Task: estimate the optB88-vdW//r²SCAN+rVV10 result for the reaction [C2F3O2]* + Ru(EtCp)2 → EtCp* + [C2F3O2]Ru(EtCp) (Ru(EtCp)2 = bis(ethylcyclopentadienyl)ruthenium) at a full inhibitor layer of CF3COOH (bound by CF3COOH + OH* → C2O2F3* + H2O; 3.4 per nm²) on amorphous SiO$_{2}$ with 4.1 OH/nm² (1.45 nm² periodic slab model) (remark: not checked against measurements; crowded by its periodic images; from a constrained structure, not a true saddle; one patch of a glass that a learned potential made; the slab has a lower form).
Answer: activation energy from the adsorbed state 3.15 eV

Q: What does rev-vdW-DF2//r²SCAN+rVV10 give for the reaction W(CO)6 → W(CO)5* + CO* at a full inhibitor layer of butanethiol (bound by BuSH → C4H9S* + ½ H2; 5.6 per nm²), less one molecule per cell, on bare TiN(100) slab (1.78 nm² periodic slab model) (remark: not checked against measurements; a structure isn't fully relaxed; an unconfirmed saddle; the reference layer relaxed to a lower form)?
A: The activation energy from the adsorbed state is 3.07 eV.

Task: estimate the HSE06-D3(BJ)//r²SCAN+rVV10 result for the reaction N-H* + Mo(PhEt)2 → N-Mo(PhEt)(PhEt·H)* (Mo(PhEt)2 = bis(ethylbenzene)molybdenum) on amorphous Si$_{3}$N$_{4}$ film surface with NH$_{2}$ and NH site densities of 4.3 and 4.3 nm⁻², respectively (1.16 nm² periodic slab model) (remark: r2SCAN+rVV10 missed its lab check on barriers; a lower path may exist; crowded by its periodic images; its edge-sharing tetrahedra may be unusually reactive; one patch of a glass that a learned potential made; the slab has a lower form).
Answer: activation energy from the adsorbed state 2.02 eV

Q: What does rev-vdW-DF2//r²SCAN+rVV10 give for the etch step (*Si)Si(OH)3 + HCl(g) → *SiH + SiCl(OH)3(g) (HCl breaking the last Si-Si back bond) on Si(111) surface with each topmost Si atom bonded to one H atom (lateral cell size: 1.15 nm²) (remark: r2SCAN+rVV10 missed its lab check on barriers)?
A: The activation barrier relative to the adsorbed reactants is 1.21 eV, the transition state energy E$_{TS}$ referenced to the free reactants is 0.84 eV and the transition-state energy relative to the adsorbed products is 1.76 eV.

Q: What does RPBE//r²SCAN+rVV10 give for the reaction SiH2Cl2(g) → SiHCl2* + H* (dissociative adsorption) at the two atoms of one dimer (bare Si and bare Si) on clean Si(001)-(2×1) with one As substituted at the closest like top-layer site that is not bonded to the reaction site (2.36 nm² simulation cell) (remark: r2SCAN+rVV10 missed its lab check on barriers)?
A: The activation barrier relative to the adsorbed state is 0.27 eV, the relative energy of the transition state (zero = separated reactants) is 0.40 eV, the activation energy of the reverse reaction is 2.08 eV and the ΔE‡_overall, largest rise from any state to a subsequent one is 0.40 eV.

Q: What does r²SCAN+rVV10 give for the etch step *Ga + *OH + HBr(g) → *Ga-Br + H2O(g) (HBr turning OH into H2O) on GaAs(110), with one OH on each top Ga and one H on each top As (in-plane supercell area: 1.35 nm2) (remark: not checked against measurements; a higher saddle may lie on the way; the saddle covers only a later part of the step; the surface is metastable, as it has a lower form)?
A: The activation barrier from the start of the path is 0.07 eV, the apparent activation barrier relative to the separated reactants is -0.98 eV and the overall energy barrier, desorption included (largest energy rise from any state to any later state) is 0.52 eV.

Q: What does optB88-vdW//r²SCAN+rVV10 give for the reaction O-H* + Hf(OtBu)4 → O-Hf(OtBu)3* + tBuOH (Hf(OtBu)4 = tetrakis(tert-butoxo)hafnium) on native copper oxide modeled as Cu$_{2}$O(100) with 5.6 bridging OH nm⁻² (1.43 nm² periodic slab model) (remark: r2SCAN+rVV10 missed its lab check on barriers; crowded by its periodic images; includes a rearrangement of the surface)?
A: The activation energy from the adsorbed state is 0.37 eV.

Task: estimate the RPBE//r²SCAN+rVV10 result for the etch step CHF3(g) → CHF (on 3 Ti) + 2 F (each on 3 Ti) (CHF3 breaking its C-F bond) on bare titanium (0001) facet (in-plane supercell area: 1.19 nm2) (remark: not checked against measurements; its electronic state is in doubt; r2SCAN+rVV10's magnetism here may be an artefact).
Answer: activation barrier relative to the adsorbed state 0.70 eV, apparent activation barrier relative to the separated reactants 0.82 eV, activation energy of the reverse reaction 6.48 eV and max_(i<j) (E$_{j}$ − E$_{i}$) along the reaction path 0.82 eV

Task: estimate the r²SCAN on r²SCAN+rVV10 geometries result for the reaction Si-N + NH3 → Si-NH2 + H-N of one molecule with one Si-N bond in hydrogenated silicon nitride glass (SiN:H, H atomic fraction 20%) represented by Si$_{44}$N$_{62}$H$_{26}$ (at one 1.79 Å bond picked for a low transition state and for a low product, with the attacked Si bonded to 1 H and 3 N, and the leaving N to 1 H and 2 Si at angles of 109° and 136° to the bond) (remark: barely checked against measurements; the glass is a bond-switching model; probably about 0.2 eV too low, to judge by coupled cluster on molecules).
Answer: energy barrier relative to the most stable pre-reaction complex at the bond 0.65 eV

Task: estimate the r²SCAN on r²SCAN+rVV10 geometries result for the reaction P=O + NH3 → P(NH2)-OH of one molecule with one P=O bond in Si$_{32}$P$_{4}$O$_{74}$ model of phosphosilicate glass with one phosphorus atom per eight silicon atoms (mean from a sample of 3 typical bonds) (remark: barely checked against measurements; the glass is a bond-switching model; probably about 0.2 eV too low, to judge by coupled cluster on molecules; at some sites it includes the molecule's move from another atom, where it may react more easily).
Answer: energy barrier relative to the most stable pre-reaction complex at the bond 1.85 eV

Task: estimate the rev-vdW-DF2//r²SCAN+rVV10 result for the reaction MoO2Cl2 → MoO2Cl2* (between the inhibitors) at a full inhibitor layer of pyridine (bound by pyridine → C5H4N* + ½ H2; 4.7 per nm²) on clean (110) surface of tungsten (1.48 nm² periodic slab model) (remark: not checked against measurements; the adsorbed precursor is ionized, so this holds only at about one per cell; the inhibitors move aside, over an unknown barrier; the top may be a constrained point on the way into the layer).
Answer: activation energy from the adsorbed state 0.57 eV

Task: estimate the HSE06-D3(BJ)//r²SCAN+rVV10 result for the reaction 2 N (adatoms) → N2(g) (desorption of a group V dimer) at two adatoms in neighbouring hollows (bare N and bare N) on clean AlN(0001) with N adatoms (not counting the cost of moving one adatom there from the 2×2 pattern, 1.00 nm² cell) (remark: not checked against measurements; its electronic state is in doubt; the products lie above the transition state; the saddle covers only part of the step).
Answer: E$_{a}$ 3.47 eV

Task: estimate the r²SCAN+rVV10 result for the etch step (*Ge)2(*GeH)GeF + HF(g) → (*Ge)2GeF2 + *GeH2 (HF breaking the Ge-Ge dimer bond) on (100) germanium with a 2×1 dimer reconstruction and every dimer atom singly H-terminated (lateral cell size: 1.28 nm²) (remark: this method missed its lab check on barriers).
Answer: activation barrier relative to the adsorbed reactants 1.40 eV, transition state energy E$_{TS}$ referenced to the free reactants 0.91 eV and reverse barrier height 1.57 eV

Task: estimate the HSE06-D3(BJ)//r²SCAN+rVV10 result for the reaction GeH3* → GeH2* + H* (decomposition of an adsorbed fragment; the group's H moves to a surface Ge atom that is three or more bonds from its site, and its Ge atom bonds to a surface Ge atom that is two bonds from its site) at the two atoms of one dimer (Ge-GeH3 and Ge-H) on otherwise clean Si(001)-2×1, with its top layer of Ge (2.36 nm² cell) (remark: r2SCAN+rVV10 missed its lab check on barriers; a state with two lone dangling bonds may have a lower, spin-polarized form).
Answer: E$_{a}$ 1.18 eV and activation energy of the reverse reaction 1.16 eV

Q: What does RPBE//r²SCAN+rVV10 give for the reaction O-H* + GaEt3 → O-GaEt2* + C2H6 (first ligand exchange) on hydroxylated wz-ZnO(0001) with 5.6 bridging OH per nm² (1.08 nm² simulation cell) (remark: r2SCAN+rVV10 missed its lab check on barriers; the polar slab has an unscreened field)?
A: The activation energy referenced to an intermediate is 1.05 eV, the relative energy of the transition state (zero = separated reactants) is 0.41 eV and the barrier for the back reaction of the adsorbed products is 1.38 eV.

Q: What does r²SCAN+rVV10 give for the reaction NH3(g) → NH2* + H* (dissociative adsorption; NH2 goes to the Ga atom and H to the N atom) at two bonded surface atoms (bare Ga and bare N) on clean (10-10) surface of Al$_{0.5}$Ga$_{0.5}$N (1.27 nm² simulation cell) (remark: this method missed its lab check on barriers; one random arrangement of the alloy; the adsorbed state is at another site)?
A: The activation barrier relative to the adsorbed state is 1.16 eV.

Task: estimate the HSE06-D3(BJ)//r²SCAN+rVV10 result for the reaction PH3(g) → PH2* + H* (dissociative adsorption) at the two atoms of one dimer (bare Si and bare Si) on clean Si$_{0.25}$Ge$_{0.75}$(001)-(2×1) surface, pseudomorphically strained to Si (−3.0% strain) (2.36 nm² simulation cell) (remark: r2SCAN+rVV10 missed its lab check on barriers; one random arrangement of the alloy).
Answer: activation barrier relative to the adsorbed state 0.81 eV, relative energy of the transition state (zero = separated reactants) -0.53 eV and activation energy of the reverse reaction 1.81 eV

Q: What does rev-vdW-DF2//r²SCAN+rVV10 give for the reaction C6H6 → C6H5* + H* (by C-H scission) on clean (0001) surface of ruthenium (1.01 nm² periodic slab model) (remark: r2SCAN+rVV10 missed its lab check on barriers)?
A: The activation energy from the adsorbed state is 0.85 eV and the ΔE$_{TS}$ (vs. separated reactants) is -1.54 eV.

Task: estimate the RPBE//r²SCAN+rVV10 result for the etch step *AlI + *I → AlI2(g) (the Al is an adatom, and takes I from the terrace) on (111) surface of aluminum carrying 3.6 I per nm² on the terrace (in-plane supercell area: 1.10 nm2) (remark: not checked against measurements; another form of the site takes a further ligand with no barrier; the saddle may be that of another motion).
Answer: E$_{a}$ 0.04 eV

Q: What does RPBE//r²SCAN+rVV10 give for the reaction H(g) + F* → HF(g) (abstraction by a radical) at a surface Si atom on otherwise H-covered (0001) surface of 4H-SiC (H on an adjacent Si, 0.98 nm² surface cell) (remark: r2SCAN+rVV10 missed its lab check on barriers; its electronic state is in doubt)?
A: The activation barrier relative to the adsorbed state is 1.25 eV, the relative energy of the transition state (zero = separated reactants) is 1.31 eV, the barrier for the back reaction of the adsorbed products is 1.02 eV and the overall activation energy, largest rise from any state to a later one, with desorption included is 1.31 eV.

Q: What does ωB97M-V//r²SCAN+rVV10 give for the reaction O-H* + HfCl4 → O-HfCl3* + HCl (first ligand exchange) on GaN(0001), with OH on three in four of the top Ga atoms and H2O on the rest (1.05 nm² cell) (remark: r2SCAN+rVV10 missed its lab check on barriers; other bonds change too; the polar slab has an unscreened field)?
A: The activation barrier relative to the adsorbed state is 1.38 eV, the relative energy of the transition state (zero = separated reactants) is -1.01 eV and the barrier for the back reaction of the adsorbed products is 0.89 eV.

Q: What does RPBE//r²SCAN+rVV10 give for the etch step *MoO2 + *O → MoO3(g) (the Mo is an adatom, and takes O from the terrace) on (110) surface of molybdenum carrying 8.0 O per nm² on the terrace (in-plane supercell area: 1.12 nm2) (remark: not checked against measurements; a higher saddle may lie on the way; the saddle may be that of another motion)?
A: The E$_{a}$ is 0.69 eV, the E$_{TS}$ − E$_{products}$(ads) is 0.34 eV and the overall energy barrier, desorption included (largest energy rise from any state to any later state) is 3.20 eV.

Q: What does rev-vdW-DF2 on r²SCAN+rVV10 geometries give for the reaction Al-O + CH3OH → Al-OCH3 + H-O of one molecule with one Al-O bond in amorphous phase of Al$_{2}$O$_{3}$ (one representative bond of length 1.91 Å between the attacked Al (bound to 5 O) and the departing O (bound to 4 Al, at 91°, 92° and 156° to the bond)) (remark: barely checked against measurements; a learned potential made the glass; other bonds change too; probably about 0.2 eV too low, to judge by coupled cluster on molecules; the search is unsure in glasses with a metal; the attacked bond doesn't fully break)?
A: The energy barrier relative to the most stable pre-reaction complex at the bond is 1.35 eV.